First-principles data

At the DFT-PBEsol level, A15 Mo3Ge(3 2 1) [Pm-3n, cubic] shows a surface energy of 2.84 J/m2.
At the DFT (r2SCAN) level, orthorhombic Be7SiN6(5 1 1) [C222, orthorhombic] shows a surface energy of 1.74 J/m2.
At the DFT (r2SCAN) level, the (131) surface of LaBiO2S [Cmcm] shows a surface energy of 0.70 J/m2.
According to DFT (r2SCAN), orthorhombic AlAsO4(1 0 0) [Cmmm, orthorhombic] has a surface energy of 0.68 J/m2.